perovskite DyO₃V
functional: r2SCAN+U
formation enthalpy: -3.3 eV per atom

C₂GaTi₃ (space group P6₃/mmc, #194)
functional: r²SCAN
V/N: 12 Å^3/atom

Sb3Se4 (space group C2/m), (001) surface
functional: r2SCAN+rVV10
E_vac − EF: 4.7 eV

(11-20) Co₅Mn surface (space group P-62m, #189)
functional: r²SCAN
surface energy per unit area: 2.0 J/m2

CaO₄S (space group I4₁/a, #88)
functional: r²SCAN
magnetic moment per atom: 0.0 Bohr magnetons per atom

NiSr₆ (space group Pnma, #62)
functional: PBEsol
magnetic moment per atom: 0.0 Bohr magnetons per atom

Ag2ZnMnO4 (space group P2/m)
functional: r2SCAN+U
magnetic moment per atom: 0.0 Bohr magnetons per atom

Na₁₃Pb₂ (space group P-1, #2)
functional: r²SCAN
V/N: 33 Å^3/atom

Co₂Ga₅La (space group Immm, #71)
functional: r²SCAN
calculated density: 7.48 g cm⁻³
energy relative to competing phases: 25 meV/atom
cohesion energy: 3.86 eV per atom
D(EF): 0.49 per eV per atom

Pd4InSi (space group Pmc21), (102) surface
functional: r²SCAN
surface energy per unit area: 1.3 J/m2

MgO₅V₂ (space group Cmcm, #63), u: 8.9, double counting: following, bands: pbesol, kelvin: 600
functional: PBEsol+DMFT at 600 K with U = 8.9 eV
relative DMFT spectral weight of the magnetic ions at the poorer gap edge (taken as 0 for no gap or a gap set by a wide band): 81 %

Mg₆O₈V (space group Fm-3m, #225)
functional: HSE06
magnetic moment per atom: 0.0 Bohr magnetons per atom

(21-30) BSn₃Zr₅ surface (space group P6₃/mcm, #193)
functional: r2SCAN+rVV10
E_vac − EF: 4.4 eV

Au₂In₂Sr (space group Pnma, #62)
functional: PBEsol
compression modulus: 66 GPa

As₄Ni₄Ti₃ (space group Immm, #71), double counting: fixed, bands: r2scan, kelvin: 600
functional: r2SCAN+DMFT at 600 K with a fixed double counting, paramagnetic
charge gap of the paramagnetic DMFT solution: 0.0 eV
correlation-induced mass enhancement calculated with DMFT: 1.25
coefficient of the T-linear electronic heat capacity per formula unit in DMFT: 18.6 mJ/(mol K²)
largest long-time local moment (z component, paramagnetic DMFT): 0.18 μ_B
largest DMFT instantaneous local moment m_inst along the spin quantisation axis: 1.58 μ_B

BaZn2O3 (space group Immm)
functional: AFQMC on cohesion (with the RPA's size correction)
auxiliary-field QMC cohesive energy E_coh: 4.24 eV per atom
correlation fraction of the cohesive energy (E_coh^corr/E_coh): 41.5 %